Calculated properties

With r²SCAN, we obtain for InVO4 [Pnc2] an In rms displacement from equilibrium along a, ⟨u_a²⟩^(1/2), at 298 K of 0.066 Å, a b-axis RMS displacement of In at 298 K of 0.071 Å, a u_rms of In along c at 298 K of 0.070 Å, a V rms displacement from equilibrium along a, ⟨u_a²⟩^(1/2), at 298 K of 0.060 Å, a b-axis RMS displacement of V at 298 K of 0.071 Å and a u_rms of V along c at 298 K of 0.080 Å. Calculations on Ba2Cu2Cd2S5 [C2/m] with r²SCAN yield an rms vibrational amplitude of barium along a single axis at T = 0 K of 0.041 Å, an rms vibrational amplitude of copper along a single axis at T = 0 K of 0.056 Å, an rms vibrational amplitude of cadmium along a single axis at T = 0 K of 0.046 Å and an rms vibrational amplitude of sulfur along a single axis at T = 0 K of 0.055 Å.